Computed values

[PBEsol+SOC] Fe₃Pt₂Pd (P4/mmm), (110) face, film thickness 7.6 Å: E_surf = 2.43 J/m²
[PBEsol+D3] Hg₃SeTe₂ (I4̄m2), (100) face, film thickness 4.5 Å (remark: doubtful: it includes the strain energy of another functional's geometry): E_surf = 0.28 J/m²